When C10H28Cl2N2O2S2 in P-1 is calculated with r²SCAN+rVV10, the stiffness matrix element C45 is -1.4 GPa, the stiffness matrix element C46 is 0.4 GPa and the stiffness matrix element C56 is 1.6 GPa.

We ran r2SCAN on Y3La in P63/mmc and found that its stiffness matrix element C11 is 67.8 GPa, its stiffness matrix element C12 is 24.9 GPa, its stiffness matrix element C13 is 15.0 GPa, its stiffness matrix element C33 is 76.6 GPa and its stiffness matrix element C44 is 22.0 GPa.

We ran r2SCAN on Al11Zr4Ge in Pmmm and found that its stiffness matrix element C44 is 84.2 GPa, its stiffness matrix element C55 is 84.2 GPa and its stiffness matrix element C66 is 102 GPa.

When MnCaPH in P4/nmm is calculated with r2SCAN, the stiffness matrix element C11 is 137 GPa, the stiffness matrix element C12 is 20.4 GPa, the stiffness matrix element C13 is 31.6 GPa, the stiffness matrix element C33 is 70.2 GPa, the stiffness matrix element C44 is 42.0 GPa and the stiffness matrix element C66 is 45.2 GPa.

When Ga3MnY3Ge2 in P-62m is calculated with r2SCAN, the stiffness matrix element C11 is 132 GPa, the stiffness matrix element C12 is 50.4 GPa, the stiffness matrix element C13 is 56.1 GPa, the stiffness matrix element C33 is 165 GPa and the stiffness matrix element C44 is 75.3 GPa.

When wurtzite GaSb is calculated with r²SCAN+rVV10, the stiffness matrix element C11 is 107 GPa, the stiffness matrix element C12 is 35.6 GPa, the stiffness matrix element C13 is 22.5 GPa, the stiffness matrix element C33 is 126 GPa and the stiffness matrix element C44 is 27.9 GPa.

When Y2RhAl8 in P4/mmm is calculated with r2SCAN, the stiffness matrix element C11 is 195 GPa, the stiffness matrix element C12 is 37.9 GPa, the stiffness matrix element C13 is 45.2 GPa, the stiffness matrix element C33 is 194 GPa, the stiffness matrix element C44 is 74.5 GPa and the stiffness matrix element C66 is 62.0 GPa.

We ran r²SCAN+rVV10 on HgSe in Pnma and found that its stiffness matrix element C44 is 10.1 GPa, its stiffness matrix element C55 is 12.5 GPa and its stiffness matrix element C66 is 2.2 GPa.

We ran r2SCAN on Fe5Co6Si in Immm and found that its stiffness matrix element C44 is 154 GPa, its stiffness matrix element C55 is 83.3 GPa and its stiffness matrix element C66 is 152 GPa.

When BiBa2As2 in Immm is calculated with r²SCAN+rVV10, the stiffness matrix element C44 is 17.4 GPa, the stiffness matrix element C55 is 36.4 GPa and the stiffness matrix element C66 is 10.8 GPa.

When MgPt2Ge in Cmcm is calculated with r2SCAN, the stiffness matrix element C11 is 144 GPa, the stiffness matrix element C12 is 121 GPa, the stiffness matrix element C13 is 121 GPa, the stiffness matrix element C22 is 217 GPa, the stiffness matrix element C23 is 126 GPa and the stiffness matrix element C33 is 293 GPa.

We ran r2SCAN on AuPtY2 in P21/m and found that its stiffness matrix element C44 is 43.3 GPa, its stiffness matrix element C55 is 24.8 GPa, its stiffness matrix element C66 is 41.1 GPa, its stiffness matrix element C15 is 7.0 GPa, its stiffness matrix element C25 is 5.8 GPa and its stiffness matrix element C35 is -0.2 GPa.

We ran r²SCAN+rVV10 on ZrY2Sb3 in I4/mmm and found that its stiffness matrix element C11 is 131 GPa, its stiffness matrix element C12 is 75.4 GPa, its stiffness matrix element C13 is 19.4 GPa, its stiffness matrix element C33 is 192 GPa, its stiffness matrix element C44 is 29.0 GPa and its stiffness matrix element C66 is 83.3 GPa.

We ran r2SCAN on Ti3SnO in Cmcm and found that its stiffness matrix element C44 is 43.6 GPa, its stiffness matrix element C55 is 69.1 GPa and its stiffness matrix element C66 is 95.5 GPa.

We ran r2SCAN on CaSr5O6 in C2/m and found that its stiffness matrix element C44 is 65.0 GPa, its stiffness matrix element C55 is 65.5 GPa, its stiffness matrix element C66 is 61.3 GPa, its stiffness matrix element C15 is -5.3 GPa, its stiffness matrix element C25 is 4.8 GPa and its stiffness matrix element C35 is -0.2 GPa.

When Al8Ru in I4/mmm is calculated with r2SCAN (remark: elastically unstable), the stiffness matrix element C11 is 122 GPa, the stiffness matrix element C12 is 135 GPa, the stiffness matrix element C13 is 85.0 GPa, the stiffness matrix element C33 is 178 GPa, the stiffness matrix element C44 is 28.1 GPa and the stiffness matrix element C66 is 64.0 GPa.

When Cu2YLaGe2 in P-3m1 is calculated with r2SCAN, the stiffness matrix element C11 is 191 GPa, the stiffness matrix element C12 is 51.6 GPa, the stiffness matrix element C13 is 57.4 GPa, the stiffness matrix element C33 is 115 GPa, the stiffness matrix element C44 is 56.6 GPa and the stiffness matrix element C14 is 7.9 GPa.

We ran r2SCAN on Ga3CuCa3Ge2 in P-62m and found that its stiffness matrix element C11 is 109 GPa, its stiffness matrix element C12 is 39.1 GPa, its stiffness matrix element C13 is 31.4 GPa, its stiffness matrix element C33 is 137 GPa and its stiffness matrix element C44 is 56.7 GPa.

We ran r2SCAN on VMn2Te4 in C2/m and found that its stiffness matrix element C11 is 84.8 GPa, its stiffness matrix element C12 is 43.3 GPa, its stiffness matrix element C13 is 30.4 GPa, its stiffness matrix element C22 is 84.4 GPa, its stiffness matrix element C23 is 35.1 GPa and its stiffness matrix element C33 is 93.3 GPa.

When Bi4O3(BO3)2 in P21/c is calculated with r2SCAN, the stiffness matrix element C44 is 40.5 GPa, the stiffness matrix element C55 is 37.2 GPa, the stiffness matrix element C66 is 39.6 GPa, the stiffness matrix element C15 is -15.6 GPa, the stiffness matrix element C25 is 2.4 GPa and the stiffness matrix element C35 is -9.3 GPa.

When BaCuSb in I41md is calculated with r²SCAN+rVV10, the stiffness matrix element C11 is 92.6 GPa, the stiffness matrix element C12 is 25.8 GPa, the stiffness matrix element C13 is 28.9 GPa, the stiffness matrix element C33 is 109 GPa, the stiffness matrix element C44 is 30.0 GPa and the stiffness matrix element C66 is 29.7 GPa.

We ran r2SCAN on PdNi8Co2 in C2/m and found that its stiffness matrix element C44 is 146 GPa, its stiffness matrix element C55 is 77.0 GPa, its stiffness matrix element C66 is 140 GPa, its stiffness matrix element C15 is -21.8 GPa, its stiffness matrix element C25 is -9.7 GPa and its stiffness matrix element C35 is 26.6 GPa.

When CaPd2Ga2 in P4/nmm is calculated with r2SCAN, the stiffness matrix element C11 is 101 GPa, the stiffness matrix element C12 is 83.1 GPa, the stiffness matrix element C13 is 93.5 GPa, the stiffness matrix element C33 is 129 GPa, the stiffness matrix element C44 is 34.2 GPa and the stiffness matrix element C66 is 28.1 GPa.

We ran r²SCAN+rVV10 on C14H12N2O8 in P-1 and found that its stiffness matrix element C11 is 26.8 GPa, its stiffness matrix element C12 is 28.6 GPa, its stiffness matrix element C13 is 18.1 GPa, its stiffness matrix element C22 is 82.4 GPa, its stiffness matrix element C23 is 37.3 GPa and its stiffness matrix element C33 is 51.9 GPa.

When C8H6Br4 in P-1 is calculated with r²SCAN+rVV10, the stiffness matrix element C11 is 21.6 GPa, the stiffness matrix element C12 is 4.1 GPa, the stiffness matrix element C13 is 8.0 GPa, the stiffness matrix element C22 is 24.7 GPa, the stiffness matrix element C23 is 6.4 GPa and the stiffness matrix element C33 is 20.1 GPa.

We ran r2SCAN on YAlO3 in Cmcm and found that its stiffness matrix element C11 is 177 GPa, its stiffness matrix element C12 is 57.3 GPa, its stiffness matrix element C13 is 124 GPa, its stiffness matrix element C22 is 175 GPa, its stiffness matrix element C23 is 123 GPa and its stiffness matrix element C33 is 241 GPa.

We ran r²SCAN+rVV10 on BaGeTe3 in C2/m and found that its stiffness matrix element C44 is 17.7 GPa, its stiffness matrix element C55 is 19.5 GPa, its stiffness matrix element C66 is 1.9 GPa, its stiffness matrix element C15 is 5.1 GPa, its stiffness matrix element C25 is 0.8 GPa and its stiffness matrix element C35 is 8.8 GPa.

When GaZn2Sr2 in C2/m is calculated with r2SCAN, the stiffness matrix element C46 is 1.4 GPa.

When W4ZrSc in F-43m is calculated with r2SCAN, the stiffness matrix element C11 is 296 GPa, the stiffness matrix element C12 is 163 GPa and the stiffness matrix element C44 is 92.9 GPa.

We ran r²SCAN+rVV10 on Tl2TeI6 in P21/c and found that its stiffness matrix element C44 is 10.6 GPa, its stiffness matrix element C55 is 7.9 GPa, its stiffness matrix element C66 is 5.7 GPa, its stiffness matrix element C15 is 1.1 GPa, its stiffness matrix element C25 is 0.0 GPa and its stiffness matrix element C35 is -2.0 GPa.

We ran r2SCAN on Ba10Ge7O3 in P-6m2 and found that its stiffness matrix element C11 is 62.9 GPa, its stiffness matrix element C12 is 19.1 GPa, its stiffness matrix element C13 is 29.1 GPa, its stiffness matrix element C33 is 75.6 GPa and its stiffness matrix element C44 is 26.8 GPa.

When AuCo2Nb2 in P4/mbm is calculated with r2SCAN, the stiffness matrix element C11 is 310 GPa, the stiffness matrix element C12 is 131 GPa, the stiffness matrix element C13 is 140 GPa, the stiffness matrix element C33 is 296 GPa, the stiffness matrix element C44 is 94.5 GPa and the stiffness matrix element C66 is 109 GPa.